Calculated properties

| Compound | Case | Functional | Remark | Height above the adsorbate-free surface's top heavy atom [Å] |
|---|---|---|---|---|
| clean Au(111) | Cl atom (in Cl4Mo; bonded to Mo; Cl-Mo 2.25 Å) of the adsorbed product of the step MoCl5 → MoCl4* + Cl*, 0.86 nm⁻² coverage | r2SCAN+rVV10 | the real surface's full reconstruction is left out; the product may have lower forms | 3.9 |